DFT results

At the PBE+D3 level, trigonal ordered SnS$_{0.5}$Se$_{1.5}$ (P$\bar{3}$m1) ((0001)-plane biaxial strain: -1%) shows a volume of 25.7 Å³/atom.

According to PBE+D3, trigonal ordered In$_{0.5}$Ga$_{0.5}$S (P$\bar{3}$m1) has a mean electron effective mass of 0.16 m_e.